Relaxed structures from a DFT study of Fe on In's site near the interface of amorphous HfO2 on amorphous In3GaZn2O8

They can include metastable forms and reference structures, such as a clean host or a free molecule. Learned potentials proposed many of the starting structures, and made any amorphous part.

A periodic cell (FeGa10Hf40In29O160Zn20, charge +2, net moment 3 μB), relaxed in r2SCAN:
260
Lattice="11 0 0 0 11 0 0 0 26.6804" pbc="T T T"
O 5.962 8.3 0.004
In 1.675 9.12 0.185
O 4.165 5.645 0.344
Fe 9.746 1.497 0.625
O 4.574 0.125 0.653
O 3.443 8.215 0.719
Ga 0.548 3.843 0.836
O 10.4 5.301 0.879
O 0.413 7.62 1.048
Zn 4.908 1.937 1.198
O 0.533 1.986 1.169
O 7.484 9.858 1.323
O 6.926 5.254 1.424
Zn 6.86 7.293 1.421
O 8.796 7.345 1.545
In 9.6 9.363 1.711
In 4.829 9.493 1.911
O 0.729 10.037 1.88
O 9.4 0.547 2.12
In 3.713 6.485 2.124
Zn 7.263 0.522 2.243
In 1.792 0.831 2.311
Ga 0.634 6.284 2.329
O 1.373 4.482 2.426
In 8.799 5.259 2.351
O 6.453 2.297 2.498
Zn 5.872 4.106 2.533
O 3.458 2.11 2.562
O 9.341 3.278 2.827
O 5.389 7.6 2.773
O 3.095 10.27 3.075
O 2.066 7.072 3.212
O 5.818 10.684 3.45
O 4.503 4.982 3.495
Zn 3.018 3.677 3.596
O 10.414 6.031 3.689
In 1.507 9.003 3.678
O 10.183 9.178 3.827
Zn 4.268 0.741 3.871
Zn 7.879 2.539 3.917
O 0.695 1.496 4.103
In 0.018 3.746 4.104
O 7.812 5.639 4.238
In 10.061 0.226 4.466
O 8.091 0.706 4.742
In 5.758 6.592 4.709
In 9.186 7.462 4.7
O 7.234 8.12 4.897
O 1.878 3.794 5.159
In 6.642 9.998 5.281
O 3.549 1.434 5.45
O 7.086 3.111 5.628
O 9.787 3.78 5.724
O 3.848 6.941 5.67
O 1.804 9.103 5.702
Ga 8.055 4.707 5.893
In 1.596 1.578 6.18
O 4.721 9.792 6.265
O 10.825 0.225 6.429
In 2.66 5.342 6.389
O 6.277 5.494 6.399
O 9.873 8.085 6.545
Ga 3.373 8.511 6.523
Ga 4.243 0.481 6.9
In 7.67 1.483 6.893
Zn 5.511 3.601 6.928
Zn 0.348 9.295 6.953
O 7.507 10.427 7.124
O 5.6 1.605 7.387
O 8.784 5.446 7.458
O 0.997 5.676 7.503
O 3.836 4.231 7.602
In 10.566 4.118 7.728
O 2.7 0.429 7.849
Ga 9.141 7.188 7.942
O 0.865 2.417 7.968
O 9.09 2.374 8.064
Zn 6.424 6.088 8.211
O 2.897 8.165 8.27
In 10.398 0.681 8.526
O 7.519 7.661 8.727
O 6.365 4.104 8.817
O 0.525 9.841 8.826
Zn 1.479 6.833 9.021
In 7.05 9.781 9.064
O 10.4 7.099 9.288
Zn 5.441 1.367 9.412
Zn 2.167 2.029 9.371
In 2.67 9.892 9.483
O 4.968 10.436 9.548
In 4.362 4.506 9.647
O 7.305 1.191 9.683
O 9.092 10.083 9.687
In 8.037 3.373 9.761
O 10.044 4.304 9.811
O 5.315 6.463 9.848
O 4.025 2.482 9.917
O 2.675 5.724 10.248
Ga 10.527 8.87 10.246
O 10.464 1.261 10.5
O 2.338 0.518 10.732
O 1.335 8.096 10.697
Ga 9.802 5.975 10.789
In 7.035 7.146 11.016
In 3.801 7.267 11.101
O 6.66 9.175 11.137
In 8.572 0.587 11.231
O 1.683 3.019 11.208
O 8.011 5.319 11.167
O 9.17 7.726 11.345
Ga 5.162 10.185 11.544
In 10.631 3.083 11.595
O 3.556 9.22 11.587
Zn 0.788 0.429 11.828
O 8.518 2.722 11.756
In 3.588 1.958 11.956
O 4.091 4.136 12.074
In 2.057 4.854 12.111
O 10.82 9.75 12.08
O 5.458 0.924 12.236
O 10.891 5.296 12.172
O 5.421 6.832 12.557
In 1.371 8.408 12.787
Zn 8.067 4.256 12.877
O 8.093 10.744 13.027
O 10.845 1.54 13.147
In 9.157 8.845 13.122
Ga 5.028 5.158 13.249
O 2.615 6.654 13.198
O 2.642 1.024 13.597
O 5.221 9.885 13.691
O 6.42 4.118 13.783
O 10.739 7.555 13.879
O 1.246 3.974 13.959
Zn 5.887 8.089 14.036
O 7.742 7.747 14.083
Hf 6.395 0.422 14.215
O 9.216 4.636 14.388
Hf 10.991 5.635 14.364
Zn 3.406 10.396 14.384
Zn 9.804 0.74 14.66
Hf 1.198 2.072 14.678
O 2.251 8.808 14.711
O 4.349 5.319 14.99
O 5.215 1.937 15.075
Hf 3.178 7.008 15.329
O 0.533 0 15.399
O 8.128 0.363 15.399
Zn 8.29 6.729 15.558
O 10.428 2.441 15.652
Hf 5.838 3.894 15.742
O 4.91 8.018 15.72
O 1.509 5.953 15.824
O 2.484 2.37 16.233
O 5.881 10.772 16.21
O 7.504 2.774 16.334
O 10.009 5.964 16.256
Hf 9.245 3.88 16.388
O 6.998 5.42 16.372
O 3.174 10.687 16.385
Hf 1.359 9.759 16.666
Hf 4.371 1.229 16.825
O 7.649 7.929 17.067
Hf 7.839 0.889 17.301
O 2.551 7.816 17.315
O 10.846 8.269 17.332
Hf 5.861 8.958 17.283
O 4.692 3.417 17.355
O 0.144 4.096 17.575
Hf 0.629 6.378 17.63
O 9.575 10.662 17.654
Hf 2.005 3.268 17.924
O 8.644 4.614 18.2
O 5.959 1.283 18.301
O 9.224 2.024 18.306
Hf 7.086 5.984 18.347
Hf 9.094 8.794 18.306
O 5.31 7.293 18.391
O 7.297 10.062 18.506
O 1.377 10.599 18.535
O 3.375 1.854 18.696
O 2.197 5.152 18.709
O 4.663 9.772 18.809
O 0.872 2.081 19.1
Hf 3.526 8.042 19.186
Hf 10.495 0.499 19.299
Hf 5.207 2.979 19.415
Hf 10.065 3.627 19.411
O 6.079 4.737 19.435
O 10.678 5.831 19.5
O 8.35 7.163 19.473
O 1.471 7.675 19.733
O 10.138 9.373 19.933
Hf 2.581 0.568 20.104
Hf 6.199 10.975 20.136
O 6.781 2.209 20.496
Hf 1.522 5.723 20.61
O 3.669 6.594 20.597
O 9.871 1.92 20.736
O 8.7 4.444 20.703
O 4.523 1.021 20.789
O 2.937 9.577 20.778
O 0.714 0.09 21.046
O 0.493 3.963 21.045
O 7.95 10.805 21.05
O 4.257 3.662 21.115
Hf 9.292 6.313 21.11
Hf 0.753 8.995 21.18
O 2.279 1.887 21.718
O 5.808 9.575 21.705
Hf 7.478 3.395 21.908
O 0.107 6.942 21.878
Hf 0.315 2.119 22.116
O 7.97 7.54 22.068
Hf 4.385 5.489 22.159
O 6.389 5.078 22.412
O 2.28 5.599 22.492
Hf 7.862 9.497 22.491
Hf 4.072 2.177 22.659
Hf 4.002 9.187 22.671
O 10.026 9.306 22.709
O 1.966 8.561 22.867
O 8.865 5.322 23.012
O 4.035 0.132 23.242
O 6.146 2.215 23.18
O 8.842 2.55 23.221
O 4.761 7.298 23.223
O 4.041 4.056 23.62
O 0.443 0.644 23.789
Hf 7.223 6.478 23.768
Hf 1.325 6.824 23.765
O 0.351 3.192 23.876
O 8.429 10.793 24.214
O 7.083 8.509 24.267
Hf 9.616 4.204 24.501
Hf 10.393 10.075 24.47
Hf 7.466 1.699 24.594
O 3.106 1.984 24.72
O 3.889 9.189 24.84
O 10.925 5.821 24.866
O 2.779 6.289 25.02
O 5.744 5.822 25.069
O 6.104 0.25 25.239
O 0.502 8.398 25.164
Hf 3.994 0.171 25.325
O 7.793 3.572 25.25
Hf 1.069 1.83 25.387
O 8.418 6.17 25.425
Hf 3.643 4.232 25.57
Hf 4.455 7.323 25.571
Hf 7.257 9.703 25.927
O 2.072 0.062 26.122
O 9.253 9.034 26.109
O 10.519 0.413 26.205
O 10.215 2.92 26.179
O 1.864 3.643 26.257
Zn 6.58 4.564 26.337
Hf 10.018 7.036 26.27
O 5.107 3.147 26.423
O 8.16 1.274 26.676

A periodic cell (FeGa10Hf40In29O160Zn20, charge -2, net moment 1 μB), relaxed in r2SCAN:
260
Lattice="11 0 0 0 11 0 0 0 26.6804" pbc="T T T"
O 4.308 5.729 0.324
In 1.731 9.25 0.263
O 5.055 0.036 0.521
O 3.496 8.271 0.73
Ga 0.746 4.018 0.761
O 10.419 5.319 0.852
Fe 9.75 1.747 0.957
Zn 4.941 1.898 1.103
O 0.487 7.682 1.076
O 6.977 5.329 1.419
Zn 6.927 7.415 1.434
O 7.427 9.672 1.459
O 8.883 7.354 1.592
In 9.608 9.439 1.781
O 0.477 2.58 1.919
O 0.717 10.13 1.92
Zn 7.297 0.57 1.997
O 1.89 5.008 1.994
In 4.883 9.538 1.982
In 1.779 0.941 2.092
In 3.657 6.511 2.107
In 8.859 5.233 2.335
O 9.295 0.479 2.402
O 3.482 2.166 2.429
Ga 0.749 6.444 2.433
O 6.353 2.296 2.485
Zn 5.902 4.146 2.46
O 5.391 7.616 2.76
O 9.096 3.234 2.896
O 3.126 10.406 2.978
Zn 2.975 3.808 3.325
O 2.135 7.307 3.334
O 4.558 5.028 3.476
O 5.828 10.76 3.494
O 10.501 5.915 3.659
Zn 4.283 0.887 3.795
In 1.566 9.22 3.777
Zn 7.689 2.391 3.941
O 10.266 9.105 3.891
In 10.929 3.421 3.986
O 0.725 1.283 4.222
O 7.875 5.658 4.24
In 9.962 0.159 4.473
In 5.765 6.595 4.673
In 9.224 7.399 4.657
O 8.031 0.698 4.949
O 1.822 3.863 4.87
O 7.264 8.111 4.916
In 6.646 9.986 5.285
O 3.534 1.412 5.445
O 7.042 3.093 5.67
O 9.798 3.716 5.708
Ga 8.078 4.656 5.839
O 3.864 6.897 5.76
O 1.872 9.17 5.844
In 1.557 1.39 6.192
In 2.6 5.258 6.231
O 4.744 9.732 6.343
O 6.289 5.477 6.353
O 10.717 0.129 6.506
O 9.885 7.99 6.545
Ga 3.408 8.449 6.62
Ga 4.255 0.452 6.847
Zn 5.476 3.587 6.841
In 7.641 1.448 6.949
Zn 0.291 9.245 6.957
O 7.455 10.377 7.205
O 5.569 1.58 7.424
O 3.79 4.181 7.508
O 8.754 5.378 7.463
O 0.998 5.595 7.468
In 10.538 4.051 7.698
O 2.719 0.413 7.838
O 0.846 2.357 7.947
Ga 9.116 7.126 7.927
O 9.062 2.344 8.119
Zn 6.47 6.034 8.149
O 2.993 8.115 8.447
In 10.344 0.624 8.558
O 6.347 4.055 8.799
O 7.523 7.612 8.761
O 0.53 9.776 8.872
Zn 1.387 6.723 8.992
In 7.032 9.735 9.105
O 10.369 7.054 9.284
Zn 5.404 1.33 9.413
Zn 2.108 2.08 9.389
In 2.642 9.99 9.441
In 4.344 4.462 9.54
O 4.905 10.409 9.618
O 7.265 1.16 9.745
O 9.082 10.05 9.74
In 8.012 3.349 9.781
O 10.027 4.277 9.822
O 5.331 6.405 9.753
O 3.991 2.465 9.919
O 2.675 5.657 10.19
Ga 10.519 8.812 10.271
O 10.444 1.248 10.524
In 3.739 7.405 10.614
O 2.295 0.542 10.748
O 1.287 7.917 10.739
Ga 9.778 5.942 10.797
In 6.981 7.094 11.028
O 1.645 3.034 11.196
O 7.982 5.287 11.185
O 6.59 9.121 11.15
In 8.561 0.574 11.268
O 9.143 7.691 11.349
In 10.608 3.076 11.635
O 3.475 9.167 11.616
Ga 5.097 10.15 11.589
O 8.493 2.709 11.795
Zn 0.757 0.402 11.859
In 3.555 1.968 11.964
O 4.037 4.098 12.119
In 2.044 4.877 12.08
O 10.831 9.699 12.075
O 10.866 5.28 12.184
O 5.412 0.91 12.257
O 5.261 6.83 12.469
In 1.385 8.356 12.791
Zn 8.086 4.263 12.922
O 8.064 10.694 13.048
In 9.135 8.805 13.126
O 10.799 1.51 13.168
Ga 4.986 5.171 13.228
O 2.254 6.493 13.453
O 2.595 1.005 13.58
O 5.188 9.866 13.678
O 6.407 4.169 13.774
O 1.209 3.911 13.947
O 10.694 7.58 13.935
Zn 5.815 8.036 13.95
O 7.678 7.684 14.031
Hf 6.356 0.425 14.216
O 9.262 4.648 14.407
Hf 0.079 5.662 14.392
Zn 3.373 10.387 14.361
Zn 9.777 0.716 14.701
Hf 1.173 2.052 14.695
O 2.257 8.786 14.712
O 4.332 5.329 14.987
O 5.214 1.955 15.077
O 8.071 0.435 15.405
Hf 3.114 6.975 15.39
O 0.473 10.94 15.389
Zn 8.311 6.726 15.53
O 10.42 2.419 15.688
Hf 5.832 3.922 15.745
O 4.887 7.986 15.67
O 1.524 5.844 15.957
O 2.463 2.41 16.226
O 5.836 10.781 16.177
O 10.031 5.993 16.267
O 3.107 10.763 16.31
O 7.504 2.826 16.354
Hf 9.275 3.905 16.408
O 6.971 5.467 16.365
Hf 1.367 9.75 16.673
Hf 4.348 1.247 16.845
O 7.646 7.956 17.029
Hf 5.809 8.942 17.189
Hf 7.792 0.941 17.326
O 4.688 3.42 17.33
O 2.509 7.844 17.319
O 10.808 8.313 17.387
O 0.118 4.106 17.612
Hf 0.641 6.442 17.711
O 9.482 10.698 17.657
Hf 2.001 3.33 17.918
O 8.626 4.655 18.203
O 5.947 1.292 18.32
O 9.218 2.073 18.286
Hf 7.09 6.03 18.337
Hf 9.036 8.822 18.326
O 5.313 7.396 18.422
O 4.497 9.899 18.528
O 7.223 10.038 18.512
O 1.29 10.679 18.478
O 3.362 1.907 18.679
O 2.188 5.173 18.751
O 0.887 2.135 19.126
Hf 10.48 0.562 19.245
O 5.974 4.839 19.333
Hf 10.036 3.668 19.445
Hf 3.599 8.145 19.366
Hf 5.247 3.02 19.455
O 10.671 5.859 19.519
O 8.359 7.194 19.484
O 1.471 7.701 19.736
O 10.008 9.494 19.987
Hf 5.896 10.699 20.035
Hf 2.501 0.681 20.092
O 6.823 2.465 20.528
O 4.517 1.035 20.726
O 9.826 1.934 20.727
O 8.687 4.491 20.72
Hf 1.524 5.762 20.665
O 3.623 6.585 20.664
O 2.718 9.701 20.721
O 5.089 9.042 20.92
O 0.641 0.173 21.007
O 0.474 3.988 21.049
O 4.273 3.693 21.14
Hf 9.294 6.32 21.153
Hf 0.699 9.068 21.186
O 7.345 10.646 21.366
O 2.296 1.921 21.721
O 0.102 6.956 21.891
Hf 7.511 3.467 22.048
Hf 0.309 2.132 22.119
O 8.031 7.579 22.091
Hf 4.398 5.493 22.23
O 6.408 5.177 22.404
O 2.264 5.62 22.546
Hf 3.899 9.129 22.596
Hf 4.154 2.145 22.667
Hf 8.205 9.502 22.65
O 1.955 8.554 22.811
O 10.218 9.367 22.755
O 4.184 0.029 23.116
O 8.863 5.306 23.081
O 6.196 2.329 23.262
O 8.933 2.562 23.299
O 4.774 7.359 23.269
O 4.037 4.048 23.634
O 0.589 0.653 23.712
O 0.445 3.234 23.835
Hf 7.278 6.554 23.823
Hf 1.341 6.854 23.837
O 7.264 8.621 24.244
O 8.617 10.87 24.238
O 3.211 1.835 24.568
Hf 9.733 4.162 24.595
Hf 7.553 1.669 24.717
Hf 10.513 10.194 24.681
O 6.136 0.167 24.922
O 10.939 5.871 24.901
O 3.745 9.194 24.857
O 5.76 5.806 25.009
O 2.801 6.29 25.049
O 0.599 8.46 25.224
Hf 4.125 0.118 25.277
Hf 1.141 1.819 25.312
O 7.967 3.532 25.425
O 8.422 6.258 25.48
Hf 3.782 4.3 25.602
Hf 4.49 7.375 25.603
Hf 7.309 9.867 26.053
O 10.889 0.419 26.182
O 10.526 2.964 26.197
O 9.294 9.098 26.194
O 2.097 3.493 26.288
Zn 6.703 4.65 26.324
O 5.226 3.157 26.371
Hf 10.045 7.084 26.368
O 2.4 0.31 26.523
O 6.055 8.281 26.549
O 7.988 0.915 26.627

A periodic cell (FeGa10Hf40In29O160Zn20, charge -1), relaxed in r2SCAN:
260
Lattice="11 0 0 0 11 0 0 0 26.6804" pbc="T T T"
In 1.758 9.202 0.249
O 4.307 5.739 0.331
O 4.964 0.066 0.535
Ga 0.728 4.024 0.749
O 3.526 8.271 0.743
Fe 9.835 1.754 0.939
O 10.424 5.349 0.884
Zn 4.929 1.912 1.124
O 0.514 7.652 1.058
O 6.986 5.329 1.411
Zn 6.92 7.393 1.419
O 7.368 9.732 1.453
O 8.872 7.378 1.604
O 0.469 2.491 1.817
In 9.575 9.455 1.772
Zn 7.355 0.667 1.893
O 0.702 10.098 1.881
In 1.797 0.894 2.022
O 1.868 4.967 1.997
In 4.938 9.549 1.982
In 3.648 6.518 2.111
In 8.857 5.203 2.326
O 9.312 0.474 2.377
O 3.468 2.142 2.447
Zn 5.894 4.151 2.436
Ga 0.724 6.405 2.415
O 6.365 2.31 2.48
O 9.135 3.157 2.76
O 5.396 7.607 2.759
O 3.109 10.377 2.941
Zn 2.978 3.797 3.308
O 2.106 7.272 3.328
O 4.557 5.021 3.461
O 5.783 10.765 3.53
O 10.473 5.906 3.655
In 1.533 9.195 3.704
Zn 4.216 0.842 3.825
Zn 7.716 2.381 3.916
O 10.246 9.092 3.874
In 10.945 3.361 3.952
O 0.719 1.267 4.212
O 7.86 5.617 4.221
In 9.948 0.149 4.439
In 9.21 7.382 4.628
In 5.759 6.58 4.66
O 1.806 3.903 4.818
O 8.024 0.687 4.931
O 7.262 8.096 4.896
In 6.63 9.971 5.266
O 3.49 1.362 5.484
O 7.029 3.083 5.645
O 9.78 3.654 5.646
O 3.832 6.9 5.687
Ga 8.073 4.634 5.83
O 1.837 9.257 5.759
In 1.529 1.21 6.203
In 2.587 5.258 6.201
O 4.733 9.708 6.325
O 6.295 5.49 6.354
O 10.661 0.069 6.478
O 9.883 7.927 6.526
Ga 3.353 8.461 6.53
Zn 5.478 3.581 6.843
Ga 4.245 0.412 6.884
In 7.625 1.429 6.923
Zn 0.283 9.19 6.936
O 7.438 10.357 7.182
O 5.558 1.57 7.405
O 8.788 5.312 7.439
O 3.801 4.218 7.485
O 1.002 5.537 7.469
In 10.557 3.986 7.654
O 2.716 0.316 7.885
O 0.838 2.27 7.918
Ga 9.131 7.053 7.915
O 9.057 2.319 8.081
Zn 6.37 6.049 8.159
O 2.858 8.087 8.278
In 10.309 0.581 8.537
O 7.525 7.556 8.739
O 6.319 4.072 8.795
O 0.481 9.756 8.833
Zn 1.459 6.731 8.959
In 7.01 9.681 9.072
Zn 2.127 1.937 9.338
O 10.395 7.019 9.271
Zn 5.401 1.312 9.403
In 4.298 4.461 9.531
In 2.625 9.807 9.495
O 4.952 10.38 9.59
O 7.265 1.191 9.716
In 8 3.342 9.746
O 9.041 10.024 9.717
O 10.03 4.236 9.789
O 5.266 6.424 9.81
O 3.975 2.444 9.884
O 2.639 5.644 10.226
Ga 10.498 8.794 10.235
O 10.422 1.196 10.504
O 2.303 0.452 10.73
O 1.325 8.017 10.692
Ga 9.789 5.902 10.767
In 7 7.063 10.985
In 3.751 7.202 11.074
In 8.524 0.55 11.244
O 1.643 2.959 11.184
O 7.992 5.254 11.162
O 6.635 9.094 11.157
O 9.155 7.656 11.325
In 10.595 3.027 11.58
O 3.534 9.153 11.601
Ga 5.139 10.129 11.557
Zn 0.753 0.382 11.835
O 8.487 2.685 11.766
In 3.55 1.919 11.927
O 4.044 4.071 12.096
In 2.022 4.79 12.101
O 10.796 9.688 12.063
O 5.42 0.887 12.236
O 10.86 5.238 12.169
O 5.381 6.766 12.53
In 1.347 8.35 12.773
Zn 8.044 4.21 12.898
O 8.07 10.696 13.047
O 10.811 1.5 13.149
In 9.126 8.789 13.095
O 2.567 6.587 13.19
Ga 4.975 5.106 13.259
O 2.602 0.994 13.568
O 5.206 9.852 13.681
O 6.392 4.102 13.799
O 10.71 7.507 13.867
O 1.217 3.923 13.956
Zn 5.861 8.04 13.982
O 7.716 7.697 14.071
Hf 6.354 0.421 14.223
Zn 3.376 10.37 14.338
O 9.197 4.592 14.407
Hf 10.973 5.592 14.374
Zn 9.771 0.707 14.674
Hf 1.174 2.028 14.69
O 2.24 8.773 14.666
O 4.308 5.3 14.998
O 5.194 1.93 15.097
Hf 3.128 6.995 15.344
O 8.072 0.441 15.405
O 0.474 10.936 15.383
Zn 8.282 6.714 15.571
O 10.42 2.417 15.663
O 4.893 7.976 15.675
Hf 5.808 3.9 15.774
O 1.483 5.913 15.832
O 2.45 2.375 16.23
O 5.85 10.768 16.186
O 9.998 5.958 16.251
O 3.109 10.724 16.293
O 7.477 2.811 16.38
Hf 9.254 3.865 16.428
O 6.934 5.46 16.382
Hf 1.36 9.742 16.683
Hf 4.338 1.207 16.86
O 7.642 7.948 17.05
Hf 5.81 8.938 17.207
Hf 7.787 0.923 17.33
O 4.646 3.405 17.347
O 2.493 7.834 17.28
O 10.795 8.293 17.383
O 0.138 4.112 17.588
Hf 0.647 6.422 17.66
O 9.478 10.692 17.672
Hf 2.022 3.319 17.917
O 8.626 4.658 18.207
O 5.945 1.282 18.329
O 9.236 2.087 18.254
Hf 9.038 8.813 18.346
Hf 7.078 6.025 18.352
O 5.306 7.398 18.436
O 4.492 9.91 18.526
O 7.222 10.03 18.525
O 1.284 10.677 18.481
O 3.358 1.88 18.686
O 2.185 5.188 18.716
O 0.892 2.143 19.128
Hf 10.482 0.571 19.245
O 5.966 4.825 19.337
Hf 10.049 3.682 19.438
Hf 3.604 8.159 19.387
Hf 5.239 3.006 19.465
O 10.681 5.875 19.502
O 8.346 7.191 19.495
O 1.491 7.726 19.748
O 10.005 9.491 20.009
Hf 5.897 10.707 20.046
Hf 2.495 0.689 20.116
O 6.825 2.458 20.527
Hf 1.53 5.782 20.646
O 4.515 1.042 20.742
O 9.824 1.951 20.713
O 8.698 4.496 20.72
O 3.627 6.577 20.653
O 2.715 9.72 20.743
O 5.077 9.046 20.919
O 0.628 0.188 21.021
O 0.479 4.001 21.045
O 4.27 3.694 21.146
Hf 9.299 6.332 21.149
Hf 0.7 9.081 21.206
O 7.343 10.652 21.378
O 2.288 1.929 21.742
O 0.104 6.979 21.884
Hf 7.511 3.471 22.038
Hf 0.298 2.155 22.12
O 8.042 7.598 22.095
Hf 4.399 5.501 22.227
O 6.41 5.188 22.4
O 2.26 5.64 22.538
Hf 3.9 9.145 22.611
Hf 4.152 2.159 22.681
Hf 8.222 9.515 22.657
O 1.962 8.566 22.826
O 10.232 9.398 22.807
O 4.184 0.045 23.135
O 8.865 5.339 23.069
O 6.197 2.337 23.261
O 8.944 2.573 23.285
O 4.779 7.372 23.269
O 4.039 4.065 23.636
O 0.586 0.678 23.758
O 0.446 3.263 23.831
Hf 7.277 6.567 23.816
Hf 1.343 6.867 23.832
O 7.266 8.637 24.245
O 8.604 10.883 24.255
O 3.211 1.867 24.591
Hf 9.723 4.197 24.58
Hf 7.555 1.694 24.72
Hf 10.504 10.252 24.726
O 10.939 5.898 24.91
O 3.74 9.203 24.872
O 6.127 0.199 24.964
O 5.757 5.817 25.009
O 2.8 6.308 25.052
O 0.586 8.5 25.232
Hf 4.101 0.139 25.287
Hf 1.109 1.884 25.329
O 7.945 3.571 25.375
O 8.424 6.274 25.479
Hf 3.787 4.311 25.602
Hf 4.494 7.383 25.605
Hf 7.303 9.877 26.039
O 10.748 0.568 26.243
O 10.502 3.056 26.19
O 9.292 9.128 26.221
O 2.097 3.52 26.288
Zn 6.699 4.66 26.315
O 5.223 3.18 26.402
Hf 10.045 7.105 26.372
O 2.313 0.29 26.478
O 6.07 8.286 26.545
O 8.008 0.975 26.635
